Crystal, Space group, Functional, v_t (polycrystal) [km/s], Debye temperature (elastic) [K]
Sc3GaO, P6_3/mmc, DFT-PBEsol, 3.793, 494.6